Q: What does r2SCAN-L give for infinite-layer CaCuO₂?
A: The average volume per atom is 11.7 Å³ per atom.

Q: What does AM05 give for HfRhGa (P6̄2m) (remark: doubtful)?
A: The D(E) averaged from about 0.2 eV below to about 0.2 eV above EF is 0.601 states/eV per atom.

Q: What does r2SCAN meta-GGA give for Pd₅Au₂Cu (I4/mmm) (+1.5% uniaxial strain along [100])?
A: The average volume per atom is 15.3 Å³ per atom.

Task: estimate the r2SCAN meta-GGA result for Cd4MgHgSe4Te2 (Pmm2) (at 1.5 GPa).
Answer: average volume per atom 29.7 Å³ per atom

Task: estimate the HSE06 hybrid DFT result for Ru₂FeAl (Fm3̄m) (spins tetrahedral).
Answer: magnetic moment per atom 0.00 μ_B/atom

Task: estimate the PET-MAD-S 1.6 (machine-learned potential) result for SrCuSeF (P4/nmm).
Answer: c44 35.93 GPa, polycrystalline Poisson's ratio ν (Hill average) 0.295, longitudinal acoustic velocity (polycrystalline average) 4.344 km s⁻¹, transverse sound velocity vt of the polycrystalline aggregate 2.343 km s⁻¹ and Debye temperature from elastic constants 296.1 K

Task: estimate the r2SCAN meta-GGA result for Tl2GeTe (I-42d).
Answer: heat of formation 0.04 eV/atom

Q: What does rev-vdW-DF2+U give for GeSiO₃ (Pm3̄m)?
A: The theoretical direct band gap is 2.539 eV.

Q: What does WC give for Al2PSb (P1) (remark: doubtful: it includes the strain energy of another functional's geometry)?
A: The energy relative to the ordered I4̄2d structure is 25.51 meV atom⁻¹.

Task: estimate the r2SCAN meta-GGA result for MnFe₃Co (I4mm) (on the lattice of MnFe3Pt).
Answer: D(E) averaged from about 0.2 eV below to about 0.2 eV above EF 0.804 states/eV per atom, spin polarisation near the Fermi level -67.58 % and highest spin moment of any atom 3.638 μB

Q: What does M06-2X give for Hf₄ZrTiN₄O₆ (Cm) (at 4 GPa)?
A: The photon energy at which the absorption coefficient reaches 10 μm⁻¹ is 6.794 eV, the power reflection coefficient at 589 nm is 11.52 %, the index of refraction n for 589 nm light is 2.027, the imaginary refractive index (589 nm) is 0.000, the index of refraction n for 193 nm light is 2.495 and the imaginary refractive index (193 nm) is 0.000.

Task: estimate the SCAN+rVV10 result for NTe (Cmcm) (started as P21/c).
Answer: average volume per atom 18.6 Å³ per atom

Task: estimate the DFT (PBEsol) result for BaMn₂Pb₂ (I4/mmm).
Answer: average volume per atom 26.1 Å³ per atom

Task: estimate the DFT-LDA result for Mn2Cr3AlS8 (R-3m).
Answer: highest spin moment of any atom 3.971 μB

Q: What does rev-vdW-DF2 give for RbMnP (P4/nmm) (remark: doubtful: this method may have relaxed the cell to another structure than the given one)?
A: The average volume per atom is 28.2 Å³ per atom.

Task: estimate the DFT (PBEsol) result for GaSb (P42/mnm).
Answer: average volume per atom 30.1 Å³ per atom